First-principles data

At the PBEsol level, F solute at the Σ3 (111)[1-10] STGB in fcc Cu (1 solute atom per 0.66 nm²) (remark: only its sign in r2SCAN was checked against measurements) shows a solute-induced change in the work of separation per solute atom in the Rice-Wang model, lowest-energy site on either fracture surface (negative = embrittling) of -2.49 eV.